DFT results

| Crystal | Symmetry | Case | Theory | Remark | Defect formation enthalpy ΔHf [eV] |
|---|---|---|---|---|---|
| Ti3VGeSi7 | P2 | neutral Si vacancy defect (site 6 of 7), 36-atom cell, from the pure elements | DFT-PBEsol | - | 2.52 |
| PtGaSi | P4/nmm | neutral Pt on the Si site, 24-atom cell, from the pure elements | MS0 | doubtful: it includes the strain energy of another functional's geometry | 0.83 |
| ScAgTe2 | P-421m | neutral Te vacancy defect, 32-atom cell, from the pure elements | DFT-r2SCAN | - | 2.49 |
| Al6BP7 | R3m | neutral Al vacancy defect (site 6 of 6), 56-atom cell, from the pure elements | r²SCAN+rVV10 | doubtful: it includes the strain energy of another functional's geometry | 4.84 |
| ordered Mg0.75Cd0.25S0.5Se0.5 | Cmm2 | neutral Se on the S site, 32-atom cell, from the pure elements | DFT-r2SCAN | - | 0.29 |
| La2Pt4Ga3Si | C222 | neutral Ga vacancy (5-fold site), 30-atom cell, from the pure elements | WC | doubtful: it includes the strain energy of another functional's geometry | 2.43 |
| Sc4IrNiCu2 | R-3m | neutral Cu vacancy defect, 32-atom cell, from the pure elements | PET-OMAD-S (machine-learned potential) | - | 0.68 |
| CuNi3Sn2Sb | Cm | neutral Ni on the Sn site (6-fold site), 35-atom cell, from the pure elements | DFT (LDA) | doubtful: it includes the strain energy of another functional's geometry | 2.18 |
| Mg2CdO3 | Cc | neutral Mg vacancy defect (site 2 of 2), 36-atom cell, from the pure elements | DFT-r2SCAN | - | 9.15 |
| Sr3Zn8Ga3 | P-1 | neutral Sr vacancy defect (next to 4 Ga and 12 Zn), 28-atom cell, from the pure elements | r²SCAN+D4 | - | 2.20 |
| ordered Rb0.5Na2.5As | Immm | neutral Rb vacancy defect, 32-atom cell, from the pure elements | DFT-r2SCAN | - | 2.02 |
| BaIrGa2 | P63/mmc | neutral interstitial H, 32-atom cell, from the pure elements | DFT-r2SCAN | - | -0.55 |
| Ga8As5Sb3 | Pmm2 | neutral As vacancy (site 3 of 4), 32-atom cell, from the pure elements | DFT-PBEsol | - | 3.05 |
| BeHgS2 | R3m | neutral Hg vacancy defect, 28-atom cell, from the pure elements | DFT-HSE06 | doubtful: it includes the strain energy of another functional's geometry | 2.27 |
| half-Heusler MgPtSn | - | neutral Sn vacancy defect, 24-atom cell, from the pure elements | rMS-RPBEl | doubtful | 2.87 |
| Ga3P2As | Cc | neutral As-on-Ga antisite (site 2 of 3), 36-atom cell, from the pure elements | MACE-MPA-0 (machine-learned potential) | - | 1.78 |
| Mg6IrPd2 | P-3m1 | neutral Mg vacancy (next to 3 Ir, 7 Mg and 4 Pd), 36-atom cell, from the pure elements | DFT-r2SCAN | doubtful | 0.12 |
| Nb6PtAl | Pm-3 | neutral Nb-on-Al antisite, 32-atom cell, from the pure elements | DFT-PBEsol | - | 0.72 |
| Ta6WC7 | P-1 | neutral interstitial B, 42-atom cell, from the pure elements | MACE-MPA-0 (machine-learned potential) | - | 2.60 |
| dititanium nitride (Ti2N) | P-3m1 | neutral N vacancy defect, 27-atom cell, N-rich | r²SCAN+rVV10 | - | 4.62 |
| Li2AgMnCl6 | P1 | neutral Li vacancy defect (site 2 of 2), 30-atom cell, from the pure elements | DFT-HSE06 | doubtful: it includes the strain energy of another functional's geometry | 4.20 |
| ordered YZn2Ga0.5Al1.5 | P-4m2 | neutral Ga on the Al site (4-fold site), 30-atom cell, from the pure elements | PET-MAD-S 1.6 (machine-learned potential) | - | -0.02 |
| Sc2ZrO | Cmmm | neutral O vacancy defect, 36-atom cell, from the pure elements | DFT-HSE06 | doubtful: it includes the strain energy of another functional's geometry | 5.98 |
| ordered NbWS3.5Te0.5 | P1 | neutral S vacancy defect (site 1 of 7), 24-atom cell, from the pure elements | r²SCAN+SOC | doubtful: it includes the strain energy of another functional's geometry | 2.75 |